When PtTi₃Se₆ (R-3, #148) is calculated with HSE06, the calculated E_gap is 0.00 eV.
When C16H16O2S (P-1) is calculated with HSE06, the calculated E_gap is 3.43 eV.
We ran HSE06 on C₆H₄CdN₆O₈Pb₂ (C2/c, #15) and found that its calculated E_gap is 5.09 eV.
We ran HSE06 on Cu2FeGeS4 (I-42m) and found that its calculated E_gap is 1.94 eV.
We ran HSE06 on NpSnBr₆ (C2/m, #12) and found that its calculated E_gap is 1.86 eV.
When Cs₂NaNbOF₅ (I4mm, #107) is calculated with HSE06, the calculated E_gap is 3.24 eV.
When ordered KIn₀.₅Ga₀.₅Br₂ (P2/m, #10) is calculated with HSE06, the calculated E_gap is 3.31 eV.
We ran HSE06 on SrCuN (P4₂/mmc, #131) and found that its calculated E_gap is 0.62 eV.
When C₅H₁₁NO (Fdd2, #43) is calculated with HSE06, the calculated E_gap is 6.17 eV.
When CaLaPtAu (F-43m) is calculated with r²SCAN, the calculated E_gap is 0.00 eV.
When YAuGeTe₃ (P2₁/m, #11) is calculated with HSE06, the calculated E_gap is 0.89 eV.
We ran HSE06 on K₂CmF₆ (Immm, #71) and found that its calculated E_gap is 2.37 eV.